DFT results

N on O's site in amorphous In-Zn oxide (In:Zn = 1:3) (at an O site originally bonded to Zn at 1.96 Å, Zn at 1.96 Å, Zn at 1.99 Å, In at 2.18 Å) was studied in HSE06 (remark: a learned potential made the glass; not checked against measurements, and a related check on crystals missed; the RPA puts such levels lower in energy; one site in one model; may include the glass's own relaxation), where its (-/+) level's depth below the conduction band minimum equals 0.63 eV.
Within optB88-vdW//r2SCAN+rVV10, a full inhibitor layer of butylsilane (bound by SiH3(nBu) → SiC4H11* + ½ H2) on clean TiN (100) facet (supercell area 1.78 nm², surface density 5.6 molecules per nm²) (remark: r2SCAN+rVV10 missed its lab check on layers' densities and losses; its electronic state is in doubt; the full layer is unfavourable at 200 °C and 100 Pa) is found to have an average ΔE of reaction per molecule of -0.60 eV and an energy change on re-adsorption of the most loosely bound inhibitor molecule of -0.53 eV.
A C atom (in C6H18HfN3; bonded to 3 H and N; C-N 1.44 Å) of the adsorbed product of the step Hf(NMe2)4 → Hf(NMe2)3* + NMe2* on clean Ru(0001) (areal coverage of 0.99 per square nanometer) was studied in r2SCAN on r2SCAN+rVV10 geometries (remark: the product may have lower forms; the hole is probably overscreened in this small cell; a charge-transfer final state, so the main line may lie higher), where its net Bader charge of the core-ionized carbon atom, core-hole charge included equals -0.76 e and its ΔN_Bader of the adsorbate (core-hole state minus ground state, overestimates charge transfer) equals 0.65.
A Ga atom (neighbours O at 1.89, 1.94, 1.97 and 1.97 Å; H at 1.69 Å; nearest metal In at 3.00 Å; 1.69 Å from the defect) at an O vacancy holding one H (charge +1; as H on metal; the missing O was bonded to 2 In, 1 Ga and 1 Zn; nearest metals Ga at 2.0 Å, In at 2.3 Å, Zn at 2.3 Å, In at 2.4 Å and Zn at 3.3 Å) in amorphous InGaZnO₄ (a-InGaZnO₄) was studied in LAK ΔSCF on r2SCAN geometries (remark: not checked against measurements; a learned potential made the glass; without the cell's charged background, about 0.2 eV higher per unit of positive charge), where its EB(Ga 2p) − ⟨EB(Ga 2p, defect-free film)⟩ equals 0.50 eV.
Within r2SCAN, a free-standing (111) slab, 3.07 nm thick, of CoSi₂ (cobalt silicide) [Fm3̄m, #225] (30 atomic layers, Si termination top and bottom, bulk-truncated d12(Si–Co) = 0.77 Å, ordered F adatoms (8.2 nm⁻²) on the top face only, 300 K, I ∥ [12̄1]) (remark: not checked against measurements) is found to have a ballistic conductance divided by width (Gb/W) of 27.8 G₀/nm, a ballistic conductance per unit area of 0.702 ×10¹⁵ S/m², a ballistic conductance per unit area relative to bulk of 0.865, a σ/σ_bulk (same constant τ) of 0.718 and a ballistic conductance relative to the clean film along the same crystal direction of 0.923.
Within transition-state theory on rev-vdW-DF2//r2SCAN+rVV10, bis(ethylcyclopentadienyl)ruthenium adsorbed on a full inhibitor layer of bis(dimethylamino)dimethylsilane (bound by SiMe2(NMe2)2 + H* → SiC4H12N* + C2H7N; 0.7 per nm²) on methylated a-SiO₂ representing SiOCH, with surface densities of 2.8 nm⁻² for Si-CH₃ and 1.4 nm⁻² for OH (at a gas pressure of 10 Pa, in a 1.45 nm² simulation cell) (remark: not checked against measurements; one patch of a glass that a learned potential made; the slab may have a lower form; with estimated vibrations) is found to have a log10 of the equilibrium fractional coverage by the intact molecule at 250 °C, ignoring reactions of -8.4.
the aqueous cleavage of the Ti-O bond of Ti(OH)2F-OTi(OH)3 (a cluster model of TiO2) by H2O2 (keeping its O-O bond) (3 further explicit waters, etchant at 1 mol/L, a path on which the metal first binds the new group) was studied in ωB97M-V/C-PCM//B3LYP-D4 (remark: this method missed its lab check; in ωB97M-V/SMD it lies below a neighboring minimum, so is no barrier from that side; includes the metal's uptake of water; the metal may hold too few waters; forms with a further bridge, which can be much lower, were left out), where its Gibbs free energy of the third transition state (Ti–O bond formation with 2 H transfers) relative to the separated reactants at 25 °C equals -10.8 kJ mol⁻¹.
Within scalar-relativistic PBE0, a single gas-phase pair of neutral Na and Ru atoms (lowest electronic state obtained, classical binary collision, repulsive part of the potential only, energy in the centre-of-mass frame) (remark: not checked against measurements) is found to have a transport cross-section σtr at E = 100 eV of 3.39 Å², a transport cross-section σtr at E = 300 eV of 1.96 Å², a transport cross-section σtr at E = 1000 eV of 0.969 Å² and a transport cross-section σtr at E = 3000 eV of 0.459 Å².
Within r2SCAN, an Al atom dissolved interstitially in amorphous Ta₂O₅ (charge state +3, averaged over cells) (remark: a learned potential made the glass) is found to have a Bader charge of Al at the migration saddle point of 2.58 e, a M_tot at the migration TS of 0 μ_B, a shortest interatomic distance to Al at the migration transition state of 1.71 Å and a distortion energy of the amorphous matrix at the saddle point for migration of 6.63 eV.
Within r2SCAN ΔSCF on r2SCAN+rVV10 geometries, a Cl atom (bonded to 3 W of the surface) of the adsorbed product of the step MoOCl4 → MoOCl3* + Cl* on clean W(110) (areal coverage of 0.88 per square nanometer) (remark: not checked against measurements; not fully relaxed in its magnetic state; the product may have lower forms) is found to have a Cl 2p3/2 binding energy plus the adsorbate-free surface's work function minus the 2p3/2 binding energy of Cl bonded to Mo in gaseous MoOCl₄ of -1.32 eV, a Cl 2p3/2 initial-state shift vs. Mo-bound Cl in MoOCl₄(g), adsorbate-free surface work function added of 1.11 eV and a Cl 2p3/2 BE shift due to final-state effects, referenced to Cl bound to Mo in MoOCl₄ vapor (WF of the adsorbate-free surface added to the BE) of -2.43 eV.
the reaction star-C4* → CCC* + C* on Al/Rh-terminated RhAl(110) (star-C4: three bare carbon atoms around a fourth) was studied in RPBE//rev-vdW-DF2, where its Ea from the adsorbed reactant equals 0.84 eV.
Within harmonic transition-state theory on r2SCAN+rVV10//rev-vdW-DF2, the bond scission of adsorbed CH₃N(CH₃)CHO that gives CH₃N(CH)CH₃* and O* on copper (111) (remark: the same calculation in rev-vdW-DF2 missed its lab check on barriers) is found to have a lg(k_fwd/s⁻¹) at 200 °C of -5.1, a lg(k_fwd/s⁻¹) at 300 °C of -2.1, a lg(k_fwd/s⁻¹) at 400 °C of 0.0, a log10 of the reverse rate constant in s⁻¹ at 300 °C, per site at unit coverages of 7.8 and a log10 of the reactive sticking coefficient at 300 °C of -11.4.
An interstitial Ar atom in alpha-Si₃N₄ was studied in r2SCAN, where its shortest Ar–N bond length, q = -2 equals 2.55 Å.
Within B3LYP-D4/C-PCM, the fourth transition state in the aqueous cleavage of the Si-N bond of SiF3-NHSiH3 (a cluster model of silicon nitride) by HF with acetic acid (3 further explicit waters, etchant at 1 mol/L, its parts already together, associative path; at this point: Si-N breaks and H transfer) is found to have a distance between the central Si and the leaving N of 3.205 Å and a modulus of the imaginary frequency ωi of 53 cm-1.
the IrSi(011) slab with one C atom substituted at the Ir site 0.6 Å below its Si-terminated surface (indexed with b < a < c, C off-site after relaxation) was studied in rev-vdW-DF2, where its h_C above the clean-surface top atomic plane equals -0.22 Å, its off-center displacement of C equals 1.54 Å, its distance from the carbon atom to its nearest silicon neighbor equals 1.85 Å, its distance from the carbon atom to its nearest iridium neighbor equals 1.92 Å, its Bader charge on C equals -1.44 e and its largest host-lattice atomic displacement u_max equals 0.44 Å.
Within r2SCAN-D4//ωB97X-D3(BJ), the gas-phase dissociative ionization e⁻ + AlMe3(py) → AlMe3⁺ + pyridine + 2 e⁻ (py: pyridine) (remark: not checked against measurements) is found to have a thermochemical threshold Eth(0 K) of 9.79 eV.